Ca1 O4 Rb2 Th1 (P2/m) / DFT (r2SCAN) (remark: without LO-TO splitting) / highest zone-center phonon: 527 cm-1
Bi3 Sb1 Se2 Te4 (R3m), +1.5% axial strain in the [1-100] direction / GFN1-xTB (tight binding) / volume: 28.7 Å³/atom